DFT results

ordered AlP0.5As0.5 (space group R3m), (0001) in-plane biaxial strain of +0.75% | PBE | strain energy: 1.241 meV/atom | mean in-plane stress (negative in compression): 1.228 GPa
ordered ZnS0.5Se0.5 (space group R3m), uniaxial [0001] strain of +2.4%, laterally clamped | PBEsol | strain energy: 4.376 meV/atom | σ_uniaxial (tensile > 0): 2.999 GPa
B2 ruthenium monosilicide, -1.5% [001] uniaxial strain | PET-MAD-S 1.6 (machine-learned potential) | strain energy: 3.488 meV/atom | σ_uniaxial (tensile > 0): -5.992 GPa
BST50 (space group Pmm2), (100) in-plane biaxial strain of -0.5% | PET-OMat-S+D3(BJ) (machine-learned potential) (remark: doubtful: the cells may differ in a second way, such as a distortion that only some of them made, so their differences needn't come from the stated change) | strain energy: -0.203 meV/atom | mean in-plane stress (negative in compression): -0.473 GPa
CdZn2O3 (space group P63mc), +2.4% [0001] uniaxial strain | PET-OMAD-S (machine-learned potential) | strain energy: 3.192 meV/atom | σ_uniaxial (tensile > 0): 3.377 GPa
ZrTi2GeO8 (space group P2), +1.5% [010] uniaxial strain | PET-OMat-S (machine-learned potential) | strain energy: 1.219 meV/atom | σ_uniaxial (tensile > 0): 2.183 GPa
Fe2Ni (space group P-3m1), -1.2% biaxial strain in the (0001) plane | EAM (force field) | strain energy: 4.561 meV/atom | mean in-plane stress (negative in compression): -5.693 GPa
Ga2TiO5 (space group C2/c), +1.6% uniaxial strain along [010] | PET-MAD-S 1.6 (machine-learned potential) | strain energy: 1.973 meV/atom | σ_uniaxial (tensile > 0): 3.973 GPa